Simulation summary

At the SevenNet-l3i5 (machine-learned potential) level, CdInAlO4 (R3m) shows a min. optical phonon freq. at Γ (imag. as negative) of 69.54 cm⁻¹.
According to PET-MAD-S 1.6 (machine-learned potential), Sb2STe2 (P21/m) has a mean atomic volume of 32 Å3/atom.
At the PBE+D3 level, InGaS3 (R3c) shows a formation energy per atom of -0.7 eV atom⁻¹.
At the PET-MAD-S 1.6 (machine-learned potential) level, a neutral O self-interstitial in CuO (P42/mmc) (32-atom cell, Cu-rich growth conditions) shows an energy of formation of 3.1 eV.
According to PET-MAD-S 1.6 (machine-learned potential), the (110) surface of TiVSi4 (F222) (4.1 Å film) has a surface energy per unit area of 2.0 J m-2.
At the PBEsol level, D019 WCo3 shows a density of states N(E) averaged over approximately E_F ± 0.2 eV of 0.738 states/eV per atom, a spin polarisation near the Fermi level of -7.02 % and a largest atomic spin magnetic moment of 0.319 μ_B.
According to r2SCAN, Ca substituting for Sc in wolframite-type ScTaO4 (P2/c) (1/4 substitution) has a lattice constant a of 4.880 Å, a unit-cell parameter b of 5.716 Å, a length of lattice vector c of 5.176 Å, a mean distance between the dopant and its 6 nearest neighbours of 2.292 Å and a change in average atomic volume of 3.248 %.
At the PBEsol level, MgZn2Cd2O5 (Cm) shows a conduction-band effective mass of 0.11 mₑ.
At the HSE06@PBE level, neutral antisite Ga on the In sublattice in InGaSe2 (P63mc) (simulation box of 32 atoms) shows a calculated largest E_g near the Fermi energy of 1.083 eV and a calculated HOMO-LUMO energy gap ΔE_HL of 1.083 eV.
At the HSE06 level, a neutral Cl vacancy (next to 6 K) in CsK3Cl4 (Pm-3m) (32-atom cell) shows a calculated largest E_g near the Fermi energy of 4.395 eV, a calculated HOMO-LUMO energy gap ΔE_HL of 0.530 eV, a total spin moment m_s of the cell of 1 μ_B and a largest atomic spin magnetic moment of 0.014 μ_B.
At the PBE level, Hf substituting for Ti in A15 Ti3Pt (1/24 substitution) shows a density of states N(E) averaged over approximately E_F ± 0.4 eV of 1.130 states/eV per atom.
According to revPBE+D3(BJ), the (100) surface of Si3C2Ge (I-4m2) (film thickness 6.5 Å) has a density of states N(E) averaged over approximately E_F ± 0.2 eV of 0.195 states/eV per atom.
At the LDA (VWN) level, GeSb2SeTe3 (R3m) shows a calculated minimum direct energy gap of 0.359 eV.
According to PBE, Pt10TlInAsP (Pmm2) (remark: doubtful: it includes the strain energy of another functional's geometry) has a ΔE_mix vs. Pmmm Pt10Tl2AsP and Pmmm Pt10In2AsP of -0.030 meV/atom.
According to PBEsol, Ge substituting for Si (8-fold site) in LaMg4Si3 (P4/mmm) (1/12 substitution) has a density of states N(E) averaged over approximately E_F ± 0.4 eV of 0.317 states/eV per atom.
At the PBEsol level, YAl2Si2 (P-3m1) shows a DOS(E_F) of 0.320 states/eV per atom.
At the r2SCAN+D3(BJ) level, C54 TiGe2 (Fddd) shows a density of states N(E) averaged over approximately E_F ± 0.4 eV of 0.345 states/eV per atom.
At the r2SCAN+rVV10 level, NbW3Te8 (Pm) shows a density of states N(E) averaged over approximately E_F ± 0.4 eV of 0.270 states/eV per atom.
At the r2SCAN level, Ta2WMoP4 (Amm2) shows a lattice constant a of 3.276 Å, a unit-cell parameter b of 6.485 Å and a length of lattice vector c of 11.37 Å.
At the PBEsol level, AlB3Sb2As2 (Cmm2) shows an average nearest-neighbor distance around As (CN = 4) of 2.218 Å.
At the PBE+D3(BJ) level, a nanosheet of BiSbTe3 (R3m) (3-layer) (remark: doubtful) shows an ionisation energy of 4.8 eV.
According to PBE, the (0001) surface of phenacite-type Ge3N4 (film thickness 7.7 Å) has a calculated minimum direct energy gap of 0.879 eV.
According to r2SCAN, the (001) surface of α-PbF2 (film thickness 15.3 Å) has a CBM depth below vacuum of 1.7 eV.
At the PBEsol level, Se substituting for N in Si2N2O (Cmc21) (1/12 substitution) shows a total spin moment m_s of the cell of 1 μ_B and a largest atomic spin magnetic moment of 0.101 μ_B.
At the optB86b-vdW level, the (100) surface of ZrPtSi2 (Pmn21) (film thickness 8.1 Å) shows an electron work function of 4.3 eV.
According to HSE06@PBE, YAlO3 (R32) has a calculated largest E_g near the Fermi energy of 5.987 eV and a calculated HOMO-LUMO energy gap ΔE_HL of 5.987 eV.
According to r2SCAN+D4, a nanosheet of Sb3GaSe4Te2 (Cm) (2-layer) (remark: doubtful) has an ionisation energy of 4.4 eV.
According to PBE+D4, the (001) surface of β-GaAlO3 (C2/m) (film thickness 5.6 Å) has a CBM depth below vacuum of 5.5 eV.
According to PBEsol, a neutral H interstitial in Au (Fm-3m) (27-atom cell) (remark: doubtful) has a density of states N(E) averaged over approximately E_F ± 0.4 eV of 0.303 states/eV per atom.
At the LDA level, the (100) surface of MnSeO3 (Pnma) (film thickness 12.0 Å) (remark: not the ground state) shows an ionisation energy of 5.5 eV.
According to r2SCAN, the (010) surface of MgAl5 (C2/m) (film thickness 4.4 Å) (remark: doubtful) has a density of states N(E) averaged over approximately E_F ± 0.2 eV of 0.392 states/eV per atom.
According to LDA, Fe4CoPt2Ni (Cm) (remark: doubtful: it includes the strain energy of another functional's geometry) has a formation energy per atom of -0.1 eV atom⁻¹.